Simulation summary

r2SCAN + transition-state theory with r2SCAN vibrations run on Zr3Al (Pm-3m, no. 221), aluminum-on-zirconium-site plus zirconium monovacancy pair (remark: this method missed its lab check on diffusion in compounds) finished: log10 of the defect's own diffusion coefficient in cm²/s at 300 °C = -11.5
RPBE//r2SCAN+rVV10 run on bare tungsten(110), H2O adsorbed on a full inhibitor layer of butylphosphonic acid (bound by BuPO3H2 → PC4H10O3* + ½ H2; 5.4 per nm²), A = 1.48 nm² per cell (remark: r2SCAN+rVV10 missed its lab check on layers' densities and losses) finished: molecular adsorption energy (negative if bound) = 0.76 eV
PBEsol on rescaled r2SCAN geometries run on Mo3Al (Pm-3n), free-standing 0.46 nm thick (111) film, 7 atomic layers, both faces Al-terminated (remark: not checked against measurements) finished: excess energy over the bulk crystal (0 K, surplus atoms referred to Al metal) = 1.197 eV/atom, excess energy per nominal surface area (0 K, surplus atoms referred to Al metal) = 2.97 J/m²
DFT (LDA) run on cation–anion codoped Pca2₁ HfO2 (Sc on 3.12% of cation sites, F on 1.56% of anion sites), stress-free, single Hf31ScO63F special quasirandom structure, lowest-barrier path found without constraints for polarization reversal in 32 formula units (remark: not checked against measurements) finished: switching barrier = 57.7 meV per formula unit